scandium zirconium nitride (ScZr11N16) [P-4, tetragonal] / DFT (r2SCAN) / heat of formation -1.71 eV per atom
cesium nickel tungsten oxide (Cs2NiW3O12) [R32, rhombohedral] / r2SCAN+U / heat of formation -2.00 eV per atom
lanthanum magnesium nickel oxide (La2MgNiO6) [R-3, rhombohedral] / DFT (r2SCAN) / heat of formation -2.83 eV per atom
Ta2B2C [R-3m, rhombohedral] / DFT (r2SCAN) / heat of formation -0.69 eV per atom
Be2Ge2AsP3 [Pc] / DFT (r2SCAN) / heat of formation -0.30 eV per atom
CaSrLi3PN4 [P2_1, monoclinic] / hybrid DFT (HSE06) / heat of formation -0.90 eV per atom
BaZr2RuGe [P4/nmm] / DFT-PBEsol / heat of formation -0.51 eV per atom
L12 GaNi3 / DFT (r2SCAN) / heat of formation -0.28 eV per atom